a collision-limit estimate on CCSD(T)//PBE0-D3(BJ) run on gas-phase reaction BCl3(NH3) → BCl3 + NH3 (remark: not checked against measurements) finished: maximum possible log10 k∞ at 200 °C, k∞ in s⁻¹ = 6.9, maximum possible log10 k∞ at 300 °C, k∞ in s⁻¹ = 8.8, maximum possible log10 k∞ at 400 °C, k∞ in s⁻¹ = 10.1
a collision-limit estimate on ωB97M-V//PBE0-D3(BJ) run on the gas-phase reaction [SnCl2]2 → 2 SnCl2 (remark: not checked against measurements) finished: maximum possible log10 k∞ at 200 °C, k∞ in s⁻¹ = 6.2, maximum possible log10 k∞ at 300 °C, k∞ in s⁻¹ = 8.3, maximum possible log10 k∞ at 400 °C, k∞ in s⁻¹ = 9.8
a collision-limit estimate on ωB97M-V//PBE0-D3(BJ) run on gas-phase reaction Si(NMe2)3(OiPr) → Si(NMe2)2(OiPr) + NMe2 (remark: not checked against measurements) finished: maximum possible log10 k∞ at 200 °C, k∞ in s⁻¹ = -26.5, maximum possible log10 k∞ at 300 °C, k∞ in s⁻¹ = -18.3, maximum possible log10 k∞ at 400 °C, k∞ in s⁻¹ = -12.5
a collision-limit estimate on ωB97M(2)//PBE0-D3(BJ) run on gas-phase reaction GaMe2(iPr) → GaMe2 + iPr (remark: not checked against measurements) finished: maximum possible log10 k∞ at 200 °C, k∞ in s⁻¹ = -12.2, maximum possible log10 k∞ at 300 °C, k∞ in s⁻¹ = -6.8, maximum possible log10 k∞ at 400 °C, k∞ in s⁻¹ = -3.0
a collision-limit estimate on r²SCAN-D4//PBE0-D3(BJ) run on gas-phase reaction GaMe3(NMe3) → GaMe3 + NMe3 (remark: not checked against measurements) finished: maximum possible log10 k∞ at 200 °C, k∞ in s⁻¹ = 9.4, maximum possible log10 k∞ at 300 °C, k∞ in s⁻¹ = 10.9, maximum possible log10 k∞ at 400 °C, k∞ in s⁻¹ = 11.9
a collision-limit estimate on r²SCAN-D4//PBE0-D3(BJ) run on the gas-phase reaction Cr(iPr-fmd)3 → Cr(iPr-fmd)2 + iPr-fmd, iPr-fmd: N,N'-diisopropylformamidinato (remark: not checked against measurements) finished: maximum possible log10 k∞ at 200 °C, k∞ in s⁻¹ = -10.1, maximum possible log10 k∞ at 300 °C, k∞ in s⁻¹ = -4.5, maximum possible log10 k∞ at 400 °C, k∞ in s⁻¹ = -0.5
a collision-limit estimate on PBE0-D3(BJ) run on gas-phase reaction MoCl4(NH2) → MoCl4 + NH2 (remark: not checked against measurements) finished: maximum possible log10 k∞ at 200 °C, k∞ in s⁻¹ = -4.8, maximum possible log10 k∞ at 300 °C, k∞ in s⁻¹ = -0.8, maximum possible log10 k∞ at 400 °C, k∞ in s⁻¹ = 1.9
a collision-limit estimate on CCSD(T)//PBE0-D3(BJ) run on gas-phase reaction AlF3(NHMe2) → AlF3 + HNMe2 (remark: not checked against measurements) finished: maximum possible log10 k∞ at 200 °C, k∞ in s⁻¹ = -2.5, maximum possible log10 k∞ at 300 °C, k∞ in s⁻¹ = 1.1, maximum possible log10 k∞ at 400 °C, k∞ in s⁻¹ = 3.6
a collision-limit estimate on CCSD(T)//PBE0-D3(BJ) run on gas-phase reaction Si(CH2SiMe3)F3 → SiF3 + CH2SiMe3 (remark: not checked against measurements) finished: maximum possible log10 k∞ at 200 °C, k∞ in s⁻¹ = -27.4, maximum possible log10 k∞ at 300 °C, k∞ in s⁻¹ = -19.1, maximum possible log10 k∞ at 400 °C, k∞ in s⁻¹ = -13.3
a collision-limit estimate on ωB97M(2)//PBE0-D3(BJ) run on the gas-phase reaction Zn(NMe2)(OiPr) → Zn(OiPr) + NMe2 (remark: not checked against measurements) finished: maximum possible log10 k∞ at 200 °C, k∞ in s⁻¹ = -13.0, maximum possible log10 k∞ at 300 °C, k∞ in s⁻¹ = -7.4, maximum possible log10 k∞ at 400 °C, k∞ in s⁻¹ = -3.5
a collision-limit estimate on PBE0-D3(BJ) run on gas-phase reaction TaCl2(NMe2)3 → TaCl2(NMe2)2 + NMe2 (remark: not checked against measurements) finished: maximum possible log10 k∞ at 200 °C, k∞ in s⁻¹ = -9.9, maximum possible log10 k∞ at 300 °C, k∞ in s⁻¹ = -4.8, maximum possible log10 k∞ at 400 °C, k∞ in s⁻¹ = -1.3
a collision-limit estimate on PBE0-D3(BJ) run on the gas-phase reaction MgCp(nPr) → MgCp + nPr (remark: not checked against measurements) finished: maximum possible log10 k∞ at 200 °C, k∞ in s⁻¹ = -7.2, maximum possible log10 k∞ at 300 °C, k∞ in s⁻¹ = -2.7, maximum possible log10 k∞ at 400 °C, k∞ in s⁻¹ = 0.4
a collision-limit estimate on ωB97M-V//PBE0-D3(BJ) run on the gas-phase reaction VO(NH2)3 → VO(NH2)2 + NH2 (remark: not checked against measurements) finished: maximum possible log10 k∞ at 200 °C, k∞ in s⁻¹ = -13.1, maximum possible log10 k∞ at 300 °C, k∞ in s⁻¹ = -7.6, maximum possible log10 k∞ at 400 °C, k∞ in s⁻¹ = -3.8
a collision-limit estimate on PBE0-D3(BJ) run on gas-phase reaction [CaBr2]2 → 2 CaBr2 (remark: not checked against measurements) finished: maximum possible log10 k∞ at 200 °C, k∞ in s⁻¹ = -5.3, maximum possible log10 k∞ at 300 °C, k∞ in s⁻¹ = -1.3, maximum possible log10 k∞ at 400 °C, k∞ in s⁻¹ = 1.4
a collision-limit estimate on CCSD(T)//PBE0-D3(BJ) run on the gas-phase reaction Ir(EtCp)(cod) → Ir(cod) + EtCp, cod: 1,5-cyclooctadiene (remark: not checked against measurements) finished: maximum possible log10 k∞ at 200 °C, k∞ in s⁻¹ = -32.2, maximum possible log10 k∞ at 300 °C, k∞ in s⁻¹ = -22.8, maximum possible log10 k∞ at 400 °C, k∞ in s⁻¹ = -16.2
a collision-limit estimate on ωB97M-V//PBE0-D3(BJ) run on gas-phase reaction Cu(nacnac) → Cu + nacnac, nacnac: N,N'-dimethyl-2,4-pentanediiminato (remark: not checked against measurements) finished: maximum possible log10 k∞ at 200 °C, k∞ in s⁻¹ = -19.6, maximum possible log10 k∞ at 300 °C, k∞ in s⁻¹ = -13.1, maximum possible log10 k∞ at 400 °C, k∞ in s⁻¹ = -8.5